First-principles data

- Ga4TeSeS2 in Cm, -1% biaxial strain in the (100) plane: PET-OMAD-S+D3(BJ) (machine-learned potential) E_strain 1.602 meV atom⁻¹, mean in-plane stress σ∥ (positive = tensile) -1.138 GPa